First-principles data

At the PBEsol on HSE06 geometries level, an interstitial Ti atom (Ti_i) in wurtzite gallium nitride [P63mc] (charge +2, spin 1, about C3v symmetry, nucleus: Ga with 4 N at 1.82 to 2.12 Å and 1 Ti at 2.34 Å, 2.34 Å from the atom with the most spin, mean of 3 alike) (remark: the isotropic part lacks core polarization) shows an A_iso(⁶⁹Ga) of 89.5 MHz and a ⁶⁹Ga anisotropic hyperfine parameter b (A∥ = a + 2b) of 8.41 MHz.